compound, system, functional, remark, "adsorption energy prior to reaction, negative for binding [eV]", energy change on going from the separated reactants to the product [eV]
clean adatom-covered Si(111)-(2×2) surface, "reaction Si2H6(g) → Si2H5* + H* (dissociative adsorption; Si2H5 goes to the Si rest atom and H to the Si adatom) at an adatom and the nearest rest atom (bare Si and bare Si), 1.54 nm² cell", RPBE//r2SCAN+rVV10, not checked against measurements, 0.18, -1.30